Relaxed structures from a DFT study of AlI3 adsorbed on Al/Ni-terminated NiAl(110) precovered with 1.2 iPr-dad per nm²

They can include metastable forms and reference structures, such as a clean host or a free molecule. Learned potentials proposed many of the starting structures, and made any amorphous part.

A slab (Al57C16H32I3N4Ni56), relaxed in rev-vdW-DF2 with the first 56 atoms held:
168
Lattice="14.112 0 0 -4.704 11.6418 0 0 0 27.5" pbc="T T F"
Ni 0 0 6
Ni 7.056 0 6
Al 4.704 0.832 6
Al 11.76 0.832 6
Ni 2.352 1.663 6
Ni 9.408 1.663 6
Al 0 2.495 6
Al 7.056 2.495 6
Ni 4.704 3.326 6
Ni 11.76 3.326 6
Al 2.352 4.158 6
Al 9.408 4.158 6
Ni 0 4.989 6
Ni 7.056 4.989 6
Al -2.352 5.821 6
Al 4.704 5.821 6
Ni 2.352 6.652 6
Ni 9.408 6.652 6
Al 0 7.484 6
Al 7.056 7.484 6
Ni -2.352 8.316 6
Ni 4.704 8.316 6
Al 2.352 9.147 6
Al 9.408 9.147 6
Ni 0 9.979 6
Ni 7.056 9.979 6
Al -2.352 10.81 6
Al 4.704 10.81 6
Ni 3.528 0 8.037
Ni 10.584 0 8.037
Al 1.176 0.832 8.037
Al 8.232 0.832 8.037
Ni 5.88 1.663 8.037
Ni 12.936 1.663 8.037
Al 3.528 2.495 8.037
Al 10.584 2.495 8.037
Ni 1.176 3.326 8.037
Ni 8.232 3.326 8.037
Al -1.176 4.158 8.037
Al 5.88 4.158 8.037
Ni 3.528 4.989 8.037
Ni 10.584 4.989 8.037
Al 1.176 5.821 8.037
Al 8.232 5.821 8.037
Ni -1.176 6.652 8.037
Ni 5.88 6.652 8.037
Al 3.528 7.484 8.037
Al 10.584 7.484 8.037
Ni 1.176 8.316 8.037
Ni 8.232 8.316 8.037
Al -1.176 9.147 8.037
Al 5.88 9.147 8.037
Ni -3.528 9.979 8.037
Ni 3.528 9.979 8.037
Al 1.176 10.81 8.037
Al 8.232 10.81 8.037
Al 11.779 0.839 10.034
Ni 9.421 1.666 10.014
Al 7.066 2.5 10.01
Ni 4.688 3.317 10.038
Ni 11.767 3.326 10.035
Al 2.342 4.154 10.033
Al 4.695 5.816 10.033
Al 11.748 5.819 10.014
Ni 2.34 6.639 10.043
Al -0.003 7.468 10.049
Al 2.349 9.141 10.03
Al 4.705 10.829 10.049
Ni -4.678 11.619 10.043
Al 4.707 0.827 10.06
Ni 2.362 1.675 10.068
Al -0.003 2.494 10.055
Al 9.408 4.161 10.062
Ni 0.013 4.977 10.072
Ni 7.066 5.029 10.143
Ni 9.357 6.659 10.087
Al 7.044 7.489 10.131
Ni -2.34 8.328 10.08
Ni 4.733 8.317 10.083
Al 9.409 9.143 10.136
Ni 7.057 9.973 10.09
Al -2.346 10.805 10.069
Ni 2.332 11.618 10.078
Ni -0.019 9.984 10.151
Ni 10.628 0.05 11.948
Ni 5.952 1.688 11.929
Ni 8.218 3.281 11.943
Ni 3.481 4.98 11.94
Ni -1.211 6.595 11.94
Ni 1.191 8.314 11.941
Ni 3.508 9.97 11.941
Ni 3.464 0.127 12.006
Ni 12.898 1.681 11.986
Ni 1.199 3.366 12.026
Ni 10.635 4.966 11.953
Ni 5.776 6.533 12.05
Al 8.275 0.821 12.144
Al 1.134 0.921 12.11
Al 5.861 4.101 12.118
Al 10.565 7.444 12.099
Al 3.494 7.497 12.134
Ni 8.216 8.267 12.13
Ni -3.48 10.071 12.105
Al 8.281 10.861 12.123
Al 3.548 2.512 12.237
Al 10.568 2.508 12.189
Al -1.168 4.149 12.184
Al -1.139 9.014 12.232
Al 5.837 9.253 12.19
Al 1.144 5.855 12.275
Al 1.164 10.819 12.304
Al 8.328 5.758 12.377
N 6.827 8.491 13.666
N -2.113 9.828 13.669
C 6.062 7.277 13.947
C -1.494 11.167 13.902
Al 1.407 3.46 14.336
N 7.881 5.647 14.288
N 0.921 10.928 14.273
H 2.488 0.163 14.437
H 8.696 3.742 14.513
C 6.669 6.108 14.537
H 5.111 7.487 14.465
H 10.671 8.455 14.503
H 7.837 10.09 14.544
H 2.936 10.559 14.505
H 5.445 10.684 14.691
C -0.262 11.126 14.747
H 10.484 5.467 14.754
H -1.165 7.53 14.825
C -2.644 9.124 14.888
C 7.129 9.31 14.893
H 7.189 1.34 14.999
C 8.513 4.624 15.16
C 2.103 10.844 15.177
I 3.825 2.779 15.328
H 6.031 5.578 15.26
I 1.387 5.905 15.357
C 5.891 10.019 15.448
H -4.072 10.694 15.416
C -1.589 8.243 15.548
C 9.875 5.151 15.617
H 8.705 7.983 15.599
C 7.116 0.569 15.782
I -0.305 2.132 15.767
H 1.729 8.786 15.759
H 5.128 9.295 15.775
H -0.377 11.259 15.835
C -3.29 10.078 15.884
H 6.716 3.714 16.029
C 7.818 8.503 15.985
H -0.763 8.838 15.966
H 10.43 4.36 16.145
C 1.952 9.753 16.229
H 8.076 0.525 16.319
C 7.663 4.177 16.342
H 9.755 6.01 16.297
H 6.173 10.632 16.319
H -2.556 10.757 16.345
H -2.035 7.664 16.372
H 7.135 7.752 16.414
H 6.335 0.877 16.495
H -3.743 9.497 16.698
H 8.12 9.174 16.802
H 2.892 9.653 16.791
H 8.228 3.424 16.911
H 7.438 5.012 17.025
H 1.156 9.988 16.953

A slab (Al57C16H32I3N4Ni56), relaxed in rev-vdW-DF2 with the first 56 atoms held:
168
Lattice="14.112 0 0 -4.704 11.6418 0 0 0 27.5" pbc="T T F"
Ni 0 0 6
Ni 7.056 0 6
Al 4.704 0.832 6
Al 11.76 0.832 6
Ni 2.352 1.663 6
Ni 9.408 1.663 6
Al 0 2.495 6
Al 7.056 2.495 6
Ni 4.704 3.326 6
Ni 11.76 3.326 6
Al 2.352 4.158 6
Al 9.408 4.158 6
Ni 0 4.989 6
Ni 7.056 4.989 6
Al -2.352 5.821 6
Al 4.704 5.821 6
Ni 2.352 6.652 6
Ni 9.408 6.652 6
Al 0 7.484 6
Al 7.056 7.484 6
Ni -2.352 8.316 6
Ni 4.704 8.316 6
Al 2.352 9.147 6
Al 9.408 9.147 6
Ni 0 9.979 6
Ni 7.056 9.979 6
Al -2.352 10.81 6
Al 4.704 10.81 6
Ni 3.528 0 8.037
Ni 10.584 0 8.037
Al 1.176 0.832 8.037
Al 8.232 0.832 8.037
Ni 5.88 1.663 8.037
Ni 12.936 1.663 8.037
Al 3.528 2.495 8.037
Al 10.584 2.495 8.037
Ni 1.176 3.326 8.037
Ni 8.232 3.326 8.037
Al -1.176 4.158 8.037
Al 5.88 4.158 8.037
Ni 3.528 4.989 8.037
Ni 10.584 4.989 8.037
Al 1.176 5.821 8.037
Al 8.232 5.821 8.037
Ni -1.176 6.652 8.037
Ni 5.88 6.652 8.037
Al 3.528 7.484 8.037
Al 10.584 7.484 8.037
Ni 1.176 8.316 8.037
Ni 8.232 8.316 8.037
Al -1.176 9.147 8.037
Al 5.88 9.147 8.037
Ni -3.528 9.979 8.037
Ni 3.528 9.979 8.037
Al 1.176 10.81 8.037
Al 8.232 10.81 8.037
Al 11.742 0.838 10.034
Al 4.688 0.861 10.039
Al 7.04 2.5 10.041
Al 9.413 4.161 10.043
Ni 7.09 4.962 10.033
Al -2.353 5.846 10.047
Al 4.711 5.818 10.041
Ni 2.373 6.682 10.043
Al 7.062 7.491 10.023
Ni -2.366 8.316 9.995
Al 9.385 9.148 10.028
Ni 7.021 9.975 10.021
Al -2.374 10.819 10.046
Al 4.697 10.817 10.025
Ni 7.04 0.005 10.052
Ni 2.296 1.679 10.103
Ni 9.376 1.682 10.062
Al -0.024 2.506 10.131
Ni 4.702 3.333 10.058
Ni 11.783 3.344 10.092
Al 2.323 4.154 10.078
Ni -0.007 5.015 10.082
Ni 9.405 6.637 10.068
Al 0.031 7.533 10.086
Ni 4.694 8.319 10.124
Al 2.343 9.15 10.102
Ni 0.041 10.016 10.112
Ni -0.015 0.042 10.175
Ni 3.527 0.026 11.925
Ni 10.544 0.005 11.943
Ni 6 6.585 11.889
Ni -1.178 6.718 11.949
Ni -3.599 9.947 11.935
Ni 3.459 10.184 11.949
Ni 5.848 1.716 11.976
Ni 8.196 3.362 12.007
Ni 3.537 4.981 11.955
Ni 10.574 5.01 11.96
Ni 8.212 8.294 11.966
Ni 12.801 1.573 12.065
Al 10.533 2.522 12.129
Ni 1.168 3.298 12.102
Al 1.221 5.898 12.092
Al -1.261 9.181 12.07
Al 8.149 10.734 12.13
Al 8.203 0.911 12.175
Al 3.515 2.501 12.184
Al 5.86 4.187 12.213
Al -1.214 4.296 12.188
Al 3.626 7.392 12.224
Al 10.591 7.498 12.183
Ni 1.22 8.386 12.232
Al 8.258 5.827 12.293
Al 5.835 9.12 12.271
Al 1.117 10.959 12.348
Al 1.253 0.786 12.398
N -0.183 3.551 13.638
N 4.574 8.406 13.666
C 3.555 9.454 13.799
N 1.107 9.727 13.874
C 13.117 2.384 13.957
C 2.199 8.902 14.018
N 0.719 0.636 14.268
Al 8.051 3.344 14.323
H 12.165 2.639 14.448
H 0.567 5.339 14.374
C 13.628 1.162 14.488
H 5.89 7.041 14.485
H 3.813 10.276 14.489
H -2.835 10.583 14.521
H -0.732 10.324 14.618
H -0.68 7.77 14.69
H 2.088 8.081 14.738
C 0.201 4.387 14.824
C 5.162 7.77 14.895
H 2.197 3.541 14.973
C 0.14 9.772 15.011
H 8.925 9.864 14.957
H 12.925 0.628 15.146
H -1.821 5.17 15.116
H 3.578 6.285 15.126
H 6.674 9.319 15.11
C -3.481 11.209 15.164
I 5.641 3.233 15.415
I 8.87 5.671 15.363
I 9.409 1.442 15.545
C -0.324 8.408 15.516
C 1.344 3.782 15.626
C -0.996 4.74 15.707
C 4.157 6.994 15.742
C 5.926 8.795 15.727
C 9.559 10.292 15.749
H 2.888 0.814 15.836
H 1.059 11.608 15.761
H 1.021 2.862 16.134
H 0.473 7.872 16.056
C 0.797 10.601 16.118
H -1.379 3.861 16.248
H -1.157 8.549 16.222
H 5.25 9.548 16.163
C 2.087 0.19 16.262
H 3.466 7.667 16.276
H 10.052 9.452 16.262
H 1.683 4.492 16.398
H -0.691 5.482 16.46
H 4.698 6.405 16.497
H 6.457 8.292 16.55
H 1.717 10.107 16.469
H 8.921 10.799 16.491
H 1.474 0.819 16.927
H -2.161 11.042 16.876
H 0.118 10.705 16.977

A slab (Al57C16H32I3N4Ni56), relaxed in rev-vdW-DF2 with the first 56 atoms held:
168
Lattice="14.112 0 0 -4.704 11.6418 0 0 0 27.5" pbc="T T F"
Ni 0 0 6
Ni 7.056 0 6
Al 4.704 0.832 6
Al 11.76 0.832 6
Ni 2.352 1.663 6
Ni 9.408 1.663 6
Al 0 2.495 6
Al 7.056 2.495 6
Ni 4.704 3.326 6
Ni 11.76 3.326 6
Al 2.352 4.158 6
Al 9.408 4.158 6
Ni 0 4.989 6
Ni 7.056 4.989 6
Al -2.352 5.821 6
Al 4.704 5.821 6
Ni 2.352 6.652 6
Ni 9.408 6.652 6
Al 0 7.484 6
Al 7.056 7.484 6
Ni -2.352 8.316 6
Ni 4.704 8.316 6
Al 2.352 9.147 6
Al 9.408 9.147 6
Ni 0 9.979 6
Ni 7.056 9.979 6
Al -2.352 10.81 6
Al 4.704 10.81 6
Ni 3.528 0 8.037
Ni 10.584 0 8.037
Al 1.176 0.832 8.037
Al 8.232 0.832 8.037
Ni 5.88 1.663 8.037
Ni 12.936 1.663 8.037
Al 3.528 2.495 8.037
Al 10.584 2.495 8.037
Ni 1.176 3.326 8.037
Ni 8.232 3.326 8.037
Al -1.176 4.158 8.037
Al 5.88 4.158 8.037
Ni 3.528 4.989 8.037
Ni 10.584 4.989 8.037
Al 1.176 5.821 8.037
Al 8.232 5.821 8.037
Ni -1.176 6.652 8.037
Ni 5.88 6.652 8.037
Al 3.528 7.484 8.037
Al 10.584 7.484 8.037
Ni 1.176 8.316 8.037
Ni 8.232 8.316 8.037
Al -1.176 9.147 8.037
Al 5.88 9.147 8.037
Ni -3.528 9.979 8.037
Ni 3.528 9.979 8.037
Al 1.176 10.81 8.037
Al 8.232 10.81 8.037
Al 11.779 0.839 10.033
Ni 9.421 1.666 10.014
Al 7.066 2.5 10.01
Ni 4.688 3.317 10.038
Ni 11.768 3.326 10.034
Al 2.342 4.154 10.033
Al 4.695 5.816 10.033
Al 11.748 5.819 10.014
Ni 2.34 6.64 10.044
Al -0.003 7.469 10.049
Al 2.35 9.142 10.029
Al 4.706 10.829 10.049
Ni -4.678 11.619 10.043
Al 4.707 0.828 10.059
Ni 2.361 1.675 10.067
Al -0.003 2.495 10.055
Al 9.409 4.161 10.062
Ni 0.013 4.977 10.072
Ni 7.066 5.029 10.142
Ni 9.357 6.66 10.087
Al 7.044 7.49 10.131
Ni -2.341 8.328 10.08
Ni 4.734 8.317 10.083
Al 9.409 9.143 10.137
Ni 7.057 9.973 10.09
Al -2.346 10.805 10.069
Ni 2.332 11.618 10.077
Ni -0.019 9.985 10.151
Ni 10.628 0.05 11.948
Ni 5.952 1.689 11.928
Ni 8.218 3.281 11.942
Ni 3.481 4.98 11.94
Ni -1.212 6.595 11.94
Ni 1.191 8.316 11.941
Ni 3.508 9.97 11.941
Ni 3.464 0.128 12.006
Ni 12.898 1.682 11.986
Ni 1.2 3.368 12.027
Ni 10.635 4.967 11.953
Ni 5.778 6.532 12.049
Al 8.275 0.821 12.142
Al 1.133 0.922 12.111
Al 5.861 4.102 12.118
Al 10.565 7.445 12.099
Al 3.495 7.498 12.133
Ni 8.216 8.268 12.131
Ni -3.48 10.072 12.106
Al 8.281 10.861 12.124
Al 3.548 2.513 12.235
Al 10.568 2.508 12.189
Al -1.168 4.149 12.185
Al -1.139 9.014 12.233
Al 5.836 9.252 12.19
Al 1.143 5.856 12.273
Al 1.164 10.819 12.305
Al 8.327 5.758 12.376
N 6.825 8.489 13.667
N -2.111 9.831 13.67
C 6.064 7.271 13.948
C -1.493 11.172 13.901
Al 1.419 3.475 14.335
N 7.885 5.645 14.288
N 0.922 10.932 14.274
H 2.488 0.168 14.435
H 8.708 3.744 14.511
C 6.676 6.107 14.542
H 5.112 7.479 14.466
H 10.677 8.456 14.506
H 7.824 10.094 14.544
H 2.932 10.543 14.512
H 10.49 5.474 14.743
H 5.428 10.669 14.694
C -0.262 11.133 14.747
H -1.154 7.544 14.835
C -2.641 9.13 14.889
C 7.123 9.309 14.894
H 7.209 1.341 14.959
C 8.524 4.626 15.159
C 2.103 10.851 15.179
I 3.835 2.787 15.326
H 6.042 5.58 15.273
I 1.416 5.928 15.346
H -4.077 10.697 15.408
C 5.881 10.008 15.451
C 9.886 5.157 15.609
H 8.709 7.992 15.595
C -1.584 8.257 15.555
C 7.133 0.585 15.756
I -0.293 2.163 15.778
H 1.704 8.811 15.808
H 5.124 9.279 15.781
H -0.377 11.27 15.834
C -3.294 10.085 15.88
H 6.732 3.712 16.035
C 7.82 8.505 15.984
H -0.763 8.857 15.975
H 10.445 4.369 16.136
H 8.095 0.542 16.289
C 7.68 4.175 16.344
H 9.765 6.017 16.288
C 1.942 9.786 16.255
H 6.16 10.624 16.32
H -2.564 10.77 16.34
H -2.03 7.676 16.379
H 7.144 7.75 16.414
H 6.358 0.913 16.466
H -3.746 9.507 16.696
H 8.12 9.179 16.799
H 2.884 9.686 16.815
H 8.249 3.423 16.91
H 7.457 5.009 17.029
H 1.154 10.047 16.978

A slab (Al57C16H32I3N4Ni56), relaxed in rev-vdW-DF2 with the first 56 atoms held:
168
Lattice="14.112 0 0 -4.704 11.6418 0 0 0 27.5" pbc="T T F"
Ni 0 0 6
Ni 7.056 0 6
Al 4.704 0.832 6
Al 11.76 0.832 6
Ni 2.352 1.663 6
Ni 9.408 1.663 6
Al 0 2.495 6
Al 7.056 2.495 6
Ni 4.704 3.326 6
Ni 11.76 3.326 6
Al 2.352 4.158 6
Al 9.408 4.158 6
Ni 0 4.989 6
Ni 7.056 4.989 6
Al -2.352 5.821 6
Al 4.704 5.821 6
Ni 2.352 6.652 6
Ni 9.408 6.652 6
Al 0 7.484 6
Al 7.056 7.484 6
Ni -2.352 8.316 6
Ni 4.704 8.316 6
Al 2.352 9.147 6
Al 9.408 9.147 6
Ni 0 9.979 6
Ni 7.056 9.979 6
Al -2.352 10.81 6
Al 4.704 10.81 6
Ni 3.528 0 8.037
Ni 10.584 0 8.037
Al 1.176 0.832 8.037
Al 8.232 0.832 8.037
Ni 5.88 1.663 8.037
Ni 12.936 1.663 8.037
Al 3.528 2.495 8.037
Al 10.584 2.495 8.037
Ni 1.176 3.326 8.037
Ni 8.232 3.326 8.037
Al -1.176 4.158 8.037
Al 5.88 4.158 8.037
Ni 3.528 4.989 8.037
Ni 10.584 4.989 8.037
Al 1.176 5.821 8.037
Al 8.232 5.821 8.037
Ni -1.176 6.652 8.037
Ni 5.88 6.652 8.037
Al 3.528 7.484 8.037
Al 10.584 7.484 8.037
Ni 1.176 8.316 8.037
Ni 8.232 8.316 8.037
Al -1.176 9.147 8.037
Al 5.88 9.147 8.037
Ni -3.528 9.979 8.037
Ni 3.528 9.979 8.037
Al 1.176 10.81 8.037
Al 8.232 10.81 8.037
Al 11.779 0.839 10.033
Ni 9.421 1.666 10.014
Al 7.066 2.5 10.01
Ni 4.688 3.317 10.038
Ni 11.768 3.326 10.035
Al 2.342 4.154 10.033
Al 4.695 5.816 10.033
Al 11.748 5.819 10.014
Ni 2.34 6.64 10.044
Al -0.003 7.468 10.049
Al 2.35 9.141 10.029
Al 4.706 10.829 10.049
Ni -4.678 11.619 10.043
Al 4.707 0.828 10.059
Ni 2.361 1.675 10.068
Al -0.003 2.494 10.055
Al 9.409 4.161 10.062
Ni 0.013 4.977 10.072
Ni 7.066 5.029 10.142
Ni 9.357 6.659 10.087
Al 7.044 7.49 10.132
Ni -2.341 8.328 10.08
Ni 4.734 8.317 10.083
Al 9.409 9.143 10.137
Ni 7.057 9.973 10.09
Al -2.346 10.805 10.07
Ni 2.332 11.618 10.077
Ni -0.019 9.985 10.151
Ni 10.629 0.05 11.948
Ni 5.952 1.688 11.928
Ni 8.219 3.281 11.943
Ni 3.481 4.98 11.94
Ni -1.212 6.595 11.94
Ni 1.192 8.316 11.941
Ni 3.508 9.97 11.941
Ni 3.465 0.128 12.006
Ni 12.898 1.681 11.985
Ni 1.2 3.368 12.027
Ni 10.635 4.967 11.953
Ni 5.778 6.532 12.049
Al 8.275 0.821 12.142
Al 1.133 0.922 12.111
Al 5.862 4.101 12.118
Al 10.565 7.445 12.099
Al 3.495 7.498 12.133
Ni 8.215 8.268 12.131
Ni -3.479 10.071 12.106
Al 8.282 10.861 12.124
Al 3.548 2.512 12.235
Al 10.568 2.508 12.189
Al -1.168 4.149 12.185
Al -1.138 9.014 12.233
Al 5.836 9.253 12.19
Al 1.143 5.856 12.271
Al 1.164 10.819 12.305
Al 8.327 5.758 12.378
N 6.823 8.489 13.667
N -2.111 9.831 13.671
C 6.062 7.272 13.948
C -1.493 11.171 13.902
Al 1.421 3.476 14.335
N 7.884 5.647 14.29
N 0.922 10.932 14.275
H 2.489 0.167 14.436
H 8.703 3.744 14.518
C 6.673 6.107 14.541
H 5.11 7.479 14.466
H 10.68 8.453 14.506
H 7.82 10.095 14.546
H 2.933 10.541 14.513
H 10.489 5.471 14.744
H 5.423 10.667 14.696
C -0.261 11.132 14.748
H -1.149 7.545 14.836
C -2.64 9.128 14.89
C 7.12 9.309 14.895
H 7.212 1.34 14.96
C 8.521 4.628 15.163
C 2.104 10.85 15.18
I 3.837 2.785 15.324
H 6.038 5.578 15.27
I 1.419 5.927 15.348
H -4.078 10.693 15.407
C 5.877 10.006 15.452
C 9.884 5.159 15.611
H 8.707 7.993 15.596
C -1.581 8.257 15.556
C 7.135 0.584 15.757
I -0.29 2.162 15.779
H 1.704 8.81 15.811
H 5.12 9.275 15.782
H -0.377 11.269 15.835
C -3.294 10.083 15.88
H 6.73 3.719 16.044
C 7.818 8.505 15.985
H -0.762 8.858 15.978
H 10.443 4.372 16.141
H 8.096 0.54 16.291
H 9.765 6.021 16.288
C 1.943 9.785 16.257
H 6.155 10.621 16.323
H -2.565 10.768 16.34
C 7.678 4.184 16.35
H -2.027 7.676 16.38
H 7.142 7.749 16.414
H 6.358 0.912 16.466
H -3.747 9.504 16.696
H 8.116 9.178 16.801
H 2.885 9.686 16.816
H 8.247 3.434 16.919
H 7.455 5.021 17.032
H 1.156 10.048 16.98

A slab (Al57C16H32I3N4Ni56), relaxed in rev-vdW-DF2 with the first 56 atoms held:
168
Lattice="14.112 0 0 -4.704 11.6418 0 0 0 27.5" pbc="T T F"
Ni 0 0 6
Ni 7.056 0 6
Al 4.704 0.832 6
Al 11.76 0.832 6
Ni 2.352 1.663 6
Ni 9.408 1.663 6
Al 0 2.495 6
Al 7.056 2.495 6
Ni 4.704 3.326 6
Ni 11.76 3.326 6
Al 2.352 4.158 6
Al 9.408 4.158 6
Ni 0 4.989 6
Ni 7.056 4.989 6
Al -2.352 5.821 6
Al 4.704 5.821 6
Ni 2.352 6.652 6
Ni 9.408 6.652 6
Al 0 7.484 6
Al 7.056 7.484 6
Ni -2.352 8.316 6
Ni 4.704 8.316 6
Al 2.352 9.147 6
Al 9.408 9.147 6
Ni 0 9.979 6
Ni 7.056 9.979 6
Al -2.352 10.81 6
Al 4.704 10.81 6
Ni 3.528 0 8.037
Ni 10.584 0 8.037
Al 1.176 0.832 8.037
Al 8.232 0.832 8.037
Ni 5.88 1.663 8.037
Ni 12.936 1.663 8.037
Al 3.528 2.495 8.037
Al 10.584 2.495 8.037
Ni 1.176 3.326 8.037
Ni 8.232 3.326 8.037
Al -1.176 4.158 8.037
Al 5.88 4.158 8.037
Ni 3.528 4.989 8.037
Ni 10.584 4.989 8.037
Al 1.176 5.821 8.037
Al 8.232 5.821 8.037
Ni -1.176 6.652 8.037
Ni 5.88 6.652 8.037
Al 3.528 7.484 8.037
Al 10.584 7.484 8.037
Ni 1.176 8.316 8.037
Ni 8.232 8.316 8.037
Al -1.176 9.147 8.037
Al 5.88 9.147 8.037
Ni -3.528 9.979 8.037
Ni 3.528 9.979 8.037
Al 1.176 10.81 8.037
Al 8.232 10.81 8.037
Al 7.028 2.467 10.049
Al 9.417 4.138 10.029
Ni 7.104 5.008 10.05
Al -2.324 5.808 10.02
Ni 2.381 6.637 10.025
Al 0.022 7.473 10.013
Ni 4.722 8.306 10.041
Al 2.361 9.133 10.044
Al 4.683 10.825 10.032
Al 4.69 0.832 10.115
Al 11.764 0.853 10.055
Ni 2.364 1.644 10.147
Ni 9.406 1.647 10.061
Al -0.004 2.467 10.095
Ni 4.679 3.32 10.058
Ni 11.78 3.307 10.07
Al 2.347 4.151 10.077
Ni 0.028 4.955 10.062
Al 4.747 5.843 10.067
Al 7.069 7.487 10.066
Ni -2.377 8.277 10.076
Al 9.397 9.128 10.054
Ni 0.026 10.013 10.089
Ni 7.034 10.007 10.064
Al -2.353 10.766 10.064
Ni -4.696 11.639 10.076
Ni 2.309 11.635 10.122
Ni 9.404 6.657 10.157
Ni 8.194 3.294 11.931
Ni 10.627 4.963 11.928
Ni -1.076 6.632 11.946
Ni 1.201 8.255 11.94
Ni 3.515 9.963 11.939
Ni 10.556 0.052 12.036
Ni 1.173 3.308 12.048
Al 5.902 4.176 12.03
Ni 3.578 5.028 11.954
Ni 8.023 8.574 12.043
Ni -3.569 9.889 12.043
Al 1.21 0.707 12.109
Ni 5.898 1.635 12.095
Al -1.193 4.22 12.126
Ni 5.958 6.69 12.087
Al -1.114 9.083 12.061
Al 5.759 9.24 12.124
Al 8.196 10.895 12.069
Ni -1.183 11.516 12.077
Al 8.231 0.825 12.18
Ni 12.821 1.66 12.167
Al 3.52 2.587 12.186
Al 10.505 2.564 12.152
Al 8.33 5.69 12.227
Al 1.242 5.808 12.19
Al 10.719 7.337 12.203
Al 3.552 7.482 12.177
Al 1.242 10.735 12.356
N 4.531 1.852 13.648
N 7.46 6.525 13.71
N 10.265 8.453 13.678
C 7.705 7.907 13.934
C 8.888 8.709 13.921
C 3.878 0.566 13.996
Al 11.161 0.645 14.166
I 0.191 2.266 14.343
H 5.158 3.691 14.333
N 1.059 10.691 14.314
H -1.926 8.807 14.38
H 2.938 0.752 14.538
H 6.911 8.417 14.5
H 2.663 9.418 14.506
H 8.707 9.647 14.464
H 6.946 4.737 14.609
H 4.869 6.12 14.699
C -0.046 11.227 14.748
C 4.877 2.73 14.814
C -2.924 8.662 14.844
C 7.015 5.79 14.939
H 0.6 8.084 14.921
H 6.917 1.99 14.96
H -3.34 10.797 15.005
H 2.864 3.498 15.143
H -2.627 6.521 15.135
C 1.888 9.819 15.185
I 10.257 2.793 15.386
C 5.653 6.245 15.462
C 6.069 2.238 15.617
H 9.056 5.578 15.648
C 3.682 3.035 15.715
C -2.828 7.424 15.732
C 1.09 8.638 15.737
C -3.248 9.911 15.654
H -0.442 10.903 15.725
H 5.671 7.301 15.777
H 3.161 11.455 15.869
C 8.073 5.878 16.033
H 5.81 1.35 16.211
H 3.3 2.131 16.213
H 9.93 9.802 16.226
H 6.396 3.016 16.326
H 5.383 5.649 16.347
H 10.358 7.275 16.303
H 1.771 7.948 16.257
C 2.591 10.611 16.284
I 6.879 10.833 16.26
H 8.14 6.904 16.427
H -2.444 10.092 16.383
H 3.986 3.739 16.504
H -2.004 7.549 16.452
H 0.326 8.959 16.463
H 3.299 9.956 16.812
H 7.812 5.211 16.869
H 1.874 11.002 17.023
